{"formula": "Ti₄Cr₃Mn₅", "sg": "Amm2, #38", "case": "(100) slab, top layer a half-occupied layer of Cr, then Ti and 3 Mn and, on the other side, top layer a half-occupied layer of Cr, then Ti and CrMn₂", "xc": "r2SCAN meta-GGA", "avg. surface energy γs [J/m2]": 2.51, "directionally averaged mean tensile surface stress f [N/m]": -1.3}